[r2SCAN] bulk InSb (F-43m) in which 1.56% of the indium sites are occupied by carbon (impurity density 2.3×10²⁰ cm⁻³), r2SCAN+rVV10 cell dimensions of the dopant-free crystal, periodic dopants in the neutral charge state, local point group -43m (remark: not checked against measurements): mean radius R_1 of the first coordination shell of C = 2.347 Å, C displacement from the substitutional site = 0.00 Å, average first-shell distance around the replaced atom in the undoped lattice = 2.824 Å
[r2SCAN+rVV10] Hf2Si2O5N2 (amorphous), reaction Hf-O + HCl → Hf-Cl + H-O of one molecule with one Hf-O bond, at one 2.02 Å bond picked for a low transition state, with the attacked Hf bonded to 3 O and 2 N, and the leaving O to 1 Si and 1 Hf at an angle of 104° to the bond (remark: not checked against measurements; a learned potential made the glass; the search is unsure in glasses with a metal): energy of the pre-reaction complex relative to the gas-phase molecule and the bare glass = 0.13 eV
[transition-state theory on rev-vdW-DF2 with r2SCAN+rVV10's prefactor] a single Sn adatom on Si(100)-(2×1), with one Cl on each dimer atom (remark: the same calculation in r2SCAN+rVV10 missed its lab check on barriers; the adatom is metastable, as it's lower once it enters or rearranges the surface): adatom hop rate per path along the easy diffusion direction at 25 °C = 0.057 s⁻¹, adatom hop rate per path along the easy diffusion direction at 100 °C = 28 s⁻¹, adatom hop rate per path along the easy diffusion direction at 250 °C = 33000 s⁻¹, adatom hop rate per path along the easy diffusion direction at 400 °C = 1.7e+06 s⁻¹
[RPBE ΔSCF on r2SCAN+rVV10 geometries] clean TiN(100) surface, B atom (in B2H5; bonded to 4 H and B) of the adsorbed product of the step B2H6 → H* + B2H5* (B2H6 dissociates at its B-H bond), θ = 0.86 nm⁻² (remark: its lab check passed, but had no case like this; the product may have lower forms): B 1s binding energy (referenced to the Fermi level, calibrated to one measured line) = 189.98 eV
[PBEsol] polar orthorhombic (Pca21) HfO2 with Al on 6.25% of the cation sites and Mo on 3.12% of the cation sites, stress-free, one quasi-random Hf29Al2MoO64 cell, uniform polarization reversal with the polar and spacer layers swapping roles (remark: not checked against measurements): ferroelectric switching barrier = 47.7 meV per formula unit, energy difference between the reversed and initial states at fixed dopant positions = 10.5 meV per formula unit, spontaneous polarisation along c, taken as half the switched charge = 46.6 μC cm⁻²
[r2SCAN on r2SCAN+rVV10 geometries] bare Rh(111) surface, intact adsorbed WCl5, θ = 1.01 nm⁻² (remark: includes a rearrangement of the slab; may be in another magnetic state; at best metastable, as a reacted form is lower): Φ_(surface+adsorbate) = 5.53 eV
[r2SCAN+rVV10] β-Si3N4(0001) with 6.0 NH2/nm² and 6.0 NH/nm², band of the symmetric N-H stretch of hydrogen-bonded NH2 bonded to Hf and Si (one mode per cell) at the reacting site after the step N-HfCl3* + N2H4 → N-HfCl2(NHNH2)* + HCl (earlier: HfCl4 binds at N-H and loses Cl as HCl), A_cell = 1.5 nm² (remark: such values missed their lab check in r2SCAN+rVV10; the product may have lower forms): harmonic frequency = 3344 1/cm, harmonic frequency of the deuterated isotopologue (D replacing H) = 2425 1/cm
[HSE06] 4H-SiC, Al–Si defect pair (Al_Si–Si_C), 4H polytype, charge 0, spin 1/2, on the quasi-cubic site of C and the quasi-cubic site of Si, about C3v symmetry, nucleus: Si with 4 C at 1.87 to 1.92 Å, 4.73 Å from the atom with the most spin, mean of 3 alike: net unpaired spin inside the atomic Voronoi polyhedron = 0.013 electrons, N_s↑ − N_s↓ in the atom's PAW sphere = 0.001 electrons, PAW-sphere p spin population of the atom = 0.006 electrons, d-orbital spin population in the atom's PAW sphere = 0.002 electrons
[r2SCAN on r2SCAN+rVV10 geometries] free-standing (101) slab of polar orthorhombic (Pca21) HfO2 with 4 cation layers, polarization along c, 1 OH⁻ adsorbed on the positive surface and 1 H⁺ on the negative surface per 36 Å² cell (remark: not checked against measurements; the bare film is only metastable): adsorption energy ΔE_ads of H2O on the bare slab, normalized per pair of surface charges added (negative if stabilizing) = -2.902 eV
[r2SCAN] wurtzite ZnO with Y on 4.17% of the cation sites and compensating vacancies on 2.08% of the cation sites, stress-free, one quasi-random Zn45Y2O48 cell, single domain (remark: not checked against measurements): e33 = 1.35 C/m², e31 = -0.51 C/m², e15 = -0.44 C/m², effective e31 of a clamped film = -1.18 C/m²
[DD-r2SCAN] wurtzite ZnO (P63mc, #186), S–vacancy defect pair (S_O–V_O), μ_tot(q = +1) = 1 μB, μ_tot(q = 0) = 0 μB (remark: one charge is never the lowest (negative U)): total mass-weighted distortion ΔQ (+1/0) = 5.33 amu^½ Å, largest single-atom relaxation between charge states +1 and 0 = 0.34 Å
[LDA on r2SCAN+rVV10 geometries] a free-standing (010) film of 6 cation layers cut from polar orthorhombic (Pca21) ZrO2, polar axis c, 2×1 cell, bare, doped with 2 Gd for Zr and 1 O vacancy per 54 Å² cell, dopants in the second cation layer (remark: the same calculation in r2SCAN+rVV10 missed its lab check; the doped film is only metastable; the doped film is only metastable with the dopants in the middle; includes a rearrangement of a face with the dopants in the middle): segregation energy E_seg relative to the centre of the film (negative if favourable) = 0.233 eV per Gd
[HISS] Si dangling bond (backed by two O and one Si) with added OH near the interface of SiO2 on Si(111), in the amorphous SiO2, 1.4 Å away from interface 1 (remark: one site in one model; shallow levels aren't counted; a lower structure may be missing): most stable charge state over the full Si bandgap = 0.00 e
[PBEsol on r2SCAN geometries] ZrN (Fm-3m), In migration by the vacancy mechanism, on N's site, paired with a vacancy of N (remark: the same calculation in r2SCAN missed its lab check): E_a for diffusion at constant c_v = 2.99 eV
[PBEsol] amorphous InGaZnO4 with 6.9 OH/nm², band of the torsion of CH3 bonded to C (2 modes per cell) at the reacting site before the step O-H* + O-SiH2(NHtBu)* → (O)2SiH2* + tBuNH2 (earlier: SiH2(NHtBu)2 binds at O-H and loses NHtBu as tBuNH2), A_cell = 1.2 nm² (remark: such values missed their lab check in r2SCAN+rVV10; one small patch, and a learned potential made the glass): intensity-weighted mean harmonic frequency = 270 1/cm
[PBEsol on r2SCAN+rVV10 geometries] vacuum-separated Hf0.5Zr0.5O2 (211) slab containing 5 cation planes and constructed from the antipolar orthorhombic structure (space group Pbca), uncapped, strained +1.5% along both in-plane axes, Hf and Zr each occupying every other cation plane, face indexed on a 10.0 × 5.2 × 5.1 Å lattice (remark: not checked against measurements): energy of the bulk counterpart under the same strain above the strain-free bulk P21/c phase = 61.3 meV per cation
[r2SCAN] amorphous Ga-Zn-O with Ga:Zn = 1:2, Zn atom (bonded to 4 O; 2.76 Å from the defect) at interstitial H (charge -1; as a hydroxyl; nearest metals Ga at 2.3 Å, Zn at 2.4 Å, Ga at 2.6 Å, Ga at 2.7 Å and Zn at 2.8 Å) (remark: such values missed their lab check; a learned potential made the glass; it may ionize in a larger cell; metals trap two of the electrons, and in HSE06 such forms are almost never as stable as charge +1): ⁶⁷Zn NMR quadrupolar coupling parameter C_Q = -7.0 MHz, electric-field-gradient (EFG) asymmetry η = 0.34
[LAK on r2SCAN geometries] amorphous Ga-Zn-O with Ga:Zn = 1:5, O atom (bonded to 1 Ga and 3 Zn at 1.87 to 2.27 Å), defect-free, melt-quenched sample 5 (remark: such values missed their lab check; a learned potential made the glass): ¹⁷O QCC (C_Q) = -3.10 MHz
[HSE06-D3(BJ)//r2SCAN+rVV10] bare tetragonal SrTiO3(001), TiO2-ended, etch step PF3(g) → F (on 1 Ti) + PF2 (on 1 O and 1 Ti) (PF3 breaking its P-F bond), 1.21 nm² cell (remark: not checked against measurements): ΔE‡ relative to the adsorbed state = 0.00 eV, transition-state energy relative to the separated reactants = -0.64 eV, energy barrier for the back reaction = 1.62 eV, max_(i<j) (E_j − E_i) along the reaction path = 0.00 eV
[G0W0@ωB97X-D3(BJ)//ωB97X-D3(BJ)] gaseous CrO2Me2, name: dimethyldioxochromium (remark: not checked against measurements): vertical ionization energy from occupied level 7 (counted from the HOMO, degenerate levels as one) = 14.4 eV, vertical ionization energy from occupied level 8 (counted from the HOMO, degenerate levels as one) = 14.7 eV, vertical ionization energy from occupied level 9 (counted from the HOMO, degenerate levels as one) = 15.1 eV, vertical ionization energy from occupied level 10 (counted from the HOMO, degenerate levels as one) = 15.1 eV, vertical ionization energy from occupied level 11 (counted from the HOMO, degenerate levels as one) = 15.2 eV, vertical ionization energy from occupied level 12 (counted from the HOMO, degenerate levels as one) = 22.7 eV
[HSE06] interstitial H near SiO2-covered polar faces of GaN, 1.6 Å into the amorphous SiO2 from interface 1, the Ga face, (0001), of GaN against SiO2, bonded to 1 O at charge +1, bonded to 1 Ga at charge -1 (remark: one site in one model; a metastable level; the H stays a proton, with its electrons on the stack's own atoms; this method missed its lab check; includes rebonding): mass-weighted distortion ΔQ (0/-1) = 4.4 amu^½ Å
[r2SCAN on HSE06 geometries] wurtzite AlN, Y–vacancy defect pair (Y_Al–V_Al), charge -2, spin 1/2, about Cs symmetry, nucleus: N with 3 Al at 1.81 to 2.06 Å and 1 Y at 2.17 Å, 2.91 Å from the atom with the most spin (remark: in a test radical the isotropic part was over 25% off the all-electron value): isotropic ¹⁴N hfcc = 7.87 MHz, dipolar hyperfine coupling T of ¹⁴N (A∥ = A_iso + 2T) = 2.98 MHz
[HSE06 at r2SCAN's lattice] zinc blende AlAs (F-43m, #216), vacancy–H defect pair (V_Al–H_i), q = -2, C3v: H–As bond length at the defect (64-site supercell, single k-point) = 1.511 Å
[HSE06] a-In-Si-O (In:Si = 14:1) containing an H_i defect, 5 sites averaged, 3 In around the site (remark: a learned potential made the glass; not checked against measurements; in r2SCAN it would probably ionise first at some sites): lowest saddle-point energy relative to the initial site for one H hop between metals, q = -1 = 0.81 eV
[LC-ωPBE-D3(BJ)/SMD//B3LYP-D4] Al-N bond breaking by F⁻(aq) in AlN modeled as an Al(NH2)2(NH3)-NHAl(NH2)2(NH3) cluster, with 3 extra explicit water molecules and 1 M etchant, route where the new group first attaches to the metal (remark: this method missed its lab check; includes the metal's uptake of water; the metal may hold too few waters; forms with a further bridge, which can be much lower, were left out): Gibbs free energy of the product complex relative to the separated reactants at 25 °C = -122.2 kJ/mol
[DD-PBE0 on HSE06 geometries] m-ZrO2, Os atom occupying a Zr lattice site (Os_Zr), charge -1, spin 1/2, about C1 symmetry, nucleus: O with 1 Os at 2.01 Å and 2 Zr at 2.01 to 2.15 Å, 2.01 Å from the atom with the most spin: isotropic hyperfine parameter a for ¹⁷O = -2.98 MHz, anisotropic part b of the ¹⁷O hyperfine interaction (A∥ = a_iso + 2b) = -6.29 MHz, ¹⁷O C_Q = -3.24 MHz, net unpaired spin inside the atomic Voronoi polyhedron = 0.044 electrons
[DD-RSH-CAM] cubic ZnTe, K on Zn's site (remark: this method missed its lab check): highest stable charge state = 1 e, lowest stable defect charge state = -1 e
[r2SCAN-D4//ωB97X-D3(BJ)] product complex of the gas-phase ligand exchange Pt(CH3)2(cod) + AlI3 → Pt(CH3)(cod)I + Al(CH3)I2, singlet; cod: 1,5-cyclooctadiene (remark: not checked against measurements): H_rel (298 K, separated reactants as zero) = -94.7 kJ/mol
[rev-vdW-DF2] Ta(NH3)Cp adsorbed on N-terminated ε-TaN(10-11): minimum bond length from adsorbed-species tantalum to surface nitrogen = 1.98 Å, shortest Ta(adsorbate)–Ta(surface) bond length = 2.85 Å, minimum bond length from adsorbed-species carbon to surface tantalum = 2.32 Å, maximum C–C bond distance in the adsorbate = 1.54 Å, longest Ta-C bond length in the adsorbate = 2.40 Å, Ta–N bond length in the adsorbate = 2.35 Å
[ωB97X-D3(BJ)] gas-phase ligand exchange Ir(acac)(cod) + AlI3 → Ir(cod)I + Al(acac)I2, acac: acetylacetonate, cod: 1,5-cyclooctadiene: Δ_rS(298 K, 1 bar) = 18.5 J/(mol K), reaction zero-point energy change ΔE_ZPE = -0.1 kJ/mol
[LDA] Hf0.5Zr0.5O2:(Y,P) in the polar Pca2₁ phase, on 6.25% and 6.25% of cation sites respectively, cell and ions relaxed to zero stress, single Hf14Zr14Y2P2O64 SQS cell (remark: not checked against measurements): lattice constant a = 5.231 Å, b-axis lattice constant = 5.004 Å, cell length c = 5.040 Å
[r2SCAN+rVV10 on rescaled rev-vdW-DF2 geometries] Rh_Ru substitutional defect in the outermost plane of the stepped Ru(10-15) facet (remark: the same calculation in rev-vdW-DF2 missed its lab check on pure metals): formation energy of substitutional Rh on the Ru site (referenced to the elemental solids) = -0.44 eV, segregation energy E_seg with respect to the same type of site at a depth of 3.9 Å (negative if this site is favoured) = -0.42 eV